DFT results

tetragonal As5Sr8Te (I-4, no. 82) by r2SCAN+rVV10 => modulus of rigidity 24 GPa, E 60 GPa
Y3AsS2 (Immm) by DFT (r2SCAN) => modulus of rigidity 56 GPa, E 140 GPa
hexagonal Se4TaW (P-6m2, no. 187) by r2SCAN+D4 => modulus of rigidity 26 GPa, E 66 GPa
monoclinic CaTe4Y2 (P2/m, no. 10) by r2SCAN+rVV10 => modulus of rigidity 25 GPa, E 60 GPa
Hf2Cu2Ga3 (Cmcm) by DFT (r2SCAN) => modulus of rigidity 76 GPa, E 191 GPa
Pb (Fm-3m) by r2SCAN+rVV10 => modulus of rigidity 11 GPa, E 32 GPa [lab value: shear modulus = 5.59 GPa (cast), Young's modulus = 16 GPa (thin rod)]
rock-salt CrN by r2SCAN+U => modulus of rigidity 198 GPa, E 478 GPa [lab value: Young's modulus = 400 GPa (298 K)]
monoclinic In2Mg3Sc3 (Pm, no. 6) by r2SCAN+rVV10 => modulus of rigidity 29 GPa, E 75 GPa
thortveitite-type Ge2O7Sc2 by r2SCAN+rVV10 => modulus of rigidity 60 GPa, E 160 GPa
Hg4MnTe4Se (I-4) by r2SCAN+rVV10 => modulus of rigidity 13 GPa, E 35 GPa
Ti10O13 (C2/m) by DFT-PBEsol => modulus of rigidity 116 GPa, E 298 GPa
orthorhombic Ga4LaY2 (Immm, no. 71) by DFT (r2SCAN) => modulus of rigidity 53 GPa, E 128 GPa
cubic Fe2NNb4 (Fd-3m, no. 227) by DFT (r2SCAN) => modulus of rigidity 110 GPa, E 280 GPa
cubic Cu7Rh (Fm-3m, no. 225) by DFT (r2SCAN) => modulus of rigidity 56 GPa, E 153 GPa
orthorhombic Ga4NiTm (Cmcm, no. 63) by DFT (r2SCAN) => modulus of rigidity 53 GPa, E 136 GPa
tetragonal Be3Cd4NiP16Sn8 (I-4, no. 82) by DFT (r2SCAN) => modulus of rigidity 36 GPa, E 93 GPa
monoclinic Bi2OSe2 (C2/m, no. 12) by r2SCAN+D4 => modulus of rigidity 15 GPa, E 39 GPa
tetragonal BiGa2Sm5 (I4/mcm, no. 140) by DFT (r2SCAN) => modulus of rigidity 29 GPa, E 73 GPa
monoclinic Nb2STe2 (P21/m, no. 11) by r2SCAN+rVV10 => modulus of rigidity 23 GPa, E 57 GPa
benitoite-type BaGe3O9Ti by DFT (r2SCAN) => modulus of rigidity 47 GPa, E 123 GPa
Ge4S9 (Pca21) by r2SCAN+rVV10 => modulus of rigidity 10 GPa, E 25 GPa
tetragonal ordered Ge0.5Si0.5O2 (I-4, no. 82) by DFT (r2SCAN) => modulus of rigidity 25 GPa, E 58 GPa
orthorhombic AlB2Sc2 (Cmmm, no. 65) by DFT (r2SCAN) => modulus of rigidity 119 GPa, E 273 GPa
orthorhombic AsLa2Sn (Cmcm, no. 63) by DFT (r2SCAN) => modulus of rigidity 34 GPa, E 86 GPa